First-principles data

optB88-vdW//rev-vdW-DF2 gives acac* + CH3CH2OH* → Hacac* + CH3CH2O* on Mo(110) (Hacac: acetylacetone (enol), acac: acetylacetonate) (remark: not checked against measurements) a reaction energy (each species adsorbed separately) of -0.27 eV. r2SCAN+rVV10 gives the reaction O-H* + Ru(acac)2(CO)2 → O-Ru(acac)(CO)2* + Hacac (Ru(acac)2(CO)2 = bis(acetylacetonato)dicarbonylruthenium) at a full inhibitor layer of (dimethylamino)trimethylsilane (bound by SiMe3(NMe2) + H* → SiC3H9* + C2H7N; 0.7 per nm²) on methylated a-SiO2 representing SiOCH, with surface densities of 2.8 nm⁻² for Si-CH3 and 1.4 nm⁻² for OH (1.45 nm² cell) (remark: not checked against measurements; one patch of a glass that a learned potential made; the slab may have a lower form) a reaction energy (from the separated reactants to the adsorbed products) of 0.29 eV and a reaction energy (from the separated reactants to the separated products) of 1.57 eV. rev-vdW-DF2//r2SCAN+rVV10 gives the reaction [C2H2N3]H* + HfCp(NMe2)3 → [C2H2N3]Hf(C5H5)(NMe2)2* + HNMe2 (HfCp(NMe2)3 = (cyclopentadienyl)tris(dimethylamido)hafnium) at a full inhibitor layer of 1,2,4-triazole (bound by triazole → C2H3N3*; 3.8 per nm²), less one molecule per cell, on clean (0001) facet of Ru (1.57 nm² cell) (remark: not checked against measurements) a reaction energy (from the separated reactants to the adsorbed products) of -1.18 eV.